Calculated properties

| Formula | Case | Functional | Remark | (σ_max − σ_max,bulk)/σ_max,bulk, bulk pulled the same way in its primitive cell [%] |
|---|---|---|---|---|
| the Σ51 (117)[1-10] symmetric tilt grain boundary in fcc Cu | pulled along its normal at 0 K with the lateral lattice held, 48-site bicrystal 2.5 Å across at its narrowest with boundaries 12 Å apart | PBEsol | not checked against measurements | -29.4 |
| Σ11 (332)[1-10] symmetric tilt grain boundary in bcc Mo | loaded in tension along the interface normal at 0 K, lateral lattice parameters held fixed, 38-site bicrystal, 4.5 Å narrowest in-plane repeat, 13 Å between GBs | RPBE | not checked against measurements | -39.3 |
| the Σ3 (111)[1-10] symmetric tilt grain boundary in fluorite CoSi2 | pulled along its normal at 0 K with the lateral lattice held, 30-site bicrystal 3.8 Å across at its narrowest with boundaries 15 Å apart | PBEsol | not checked against measurements; a lower structure of the boundary may exist; the cell has a further fault beside this boundary | -14.1 |